DFT results

| Compound | Symmetry | System | Functional | Remark | Result | expt. |
|---|---|---|---|---|---|---|
| orthorhombic Cd3MgS2Se2 | Cmm2, No. 35 | - | GGA-PBEsol | - | bulk modulus 55 GPa | - |
| orthorhombic RuAuGe2 | Pmn21, No. 31 | - | RPBE | doubtful: it includes the strain energy of another functional's geometry | formation energy -0.01 eV per atom | - |
| orthorhombic Si5C7 | Amm2, No. 38 | at 1.5 GPa | r2SCAN+rVV10 | - | density of states within about 0.4 eV of the Fermi level 0.227 states/eV per atom | - |
| trigonal GaAlN2 | P3m1, No. 156 | -0.8% biaxial strain in the (0001) plane | r²SCAN | - | volume 11.0 Å³ per atom | - |
| monoclinic SnSi3 | C2, No. 5 | - | GGA-PBEsol | - | density of states within about 0.2 eV of the Fermi level 0.171 states/eV per atom | - |
| trigonal AuCu2 | P-3m1, No. 164 | -3% uniaxial strain along [0001], other dimensions held | EAM (force field) | - | energy relative to the unstrained cell 13.24 meV/atom; uniaxial stress, positive in tension -11.29 GPa | - |
| Sn2S3Se | - | ultrathin sheet | PW91 | - | calculated smallest direct gap 1.149 eV | - |
| orthorhombic Li2PdO2 | Immm, No. 71 | +2% biaxial strain in the (100) plane | GGA-PBE | - | longest distance from O to its first shell of neighbours 2.066 Å; strain normal to the (100) plane -0.989 % | - |
| tetragonal Fe4S3Te | P4mm, No. 99 | +2% biaxial strain in the (001) plane | PBE+D3(BJ) | doubtful | lattice constant a 3.687 Å; lattice constant c 9.958 Å; density 5.485 g/cm³; mean distance to the nearest neighbour 2.199 Å; shortest distance from Te to its first shell of neighbours 2.473 Å; longest distance from Te to its first shell of neighbours 2.473 Å | - |
| cubic cobalt hexafluorozirconate | - | - | GGA-PBE | - | net magnetic moment 0.38 μB per atom | - |
| rhombohedral Fe3AlO6 | R3, No. 146 | - | rigid-ion Morse (force field) | - | lowest optical phonon at the zone centre (negative if imaginary) 218.2 cm⁻¹ | - |
| trigonal selenium | P3121, No. 152 | - | PBEsol+D3 | - | elastic constant C33 107.0 GPa; elastic constant C44 47.78 GPa; Poisson's ratio (Hill average) 0.231; longitudinal speed of sound in a polycrystal 3.690 km/s; transverse speed of sound in a polycrystal 2.181 km/s; elastic Debye temperature 249.1 K | Se (amorphous): Poisson's ratio = 0.343 (ultrasonic), longitudinal speed of sound = 1.84 km/s (ultrasonic), transverse speed of sound = 0.96 km/s (290 K); Se (phase not stated): Debye temperature = 150 K (low-temperature value) |
| hexagonal boron phosphide | P-6m2, No. 187 | - | r2SCAN+rVV10 | - | elastic constant C33 25.57 GPa; elastic constant C44 5.43 GPa; Poisson's ratio (Hill average) 0.229 | BP (F-43m): Poisson's ratio = 0.19 |
| cubic perovskite PbVO3 | - | - | optB88-vdW | - | calculated band gap 0.00 eV | - |
| tetragonal CrTiN2 | P4/mmm, No. 123 | +2.4% uniaxial strain along [001] | MACE-MPA-0 (machine-learned potential) | - | volume 8.9 Å³ per atom | - |
| rhombohedral sodium bismuth titanate | R3, No. 146 | +1.6% uniaxial strain along [0001] | GGA-PBEsol | - | static dielectric constant 68.4 | unstrained Bi0.5Na0.5TiO3 (alloy, perovskite, rhombohedral, R3c): static permittivity = 705 (ceramic, 298 K, at 100 kHz, 95% dense, LCR meter) |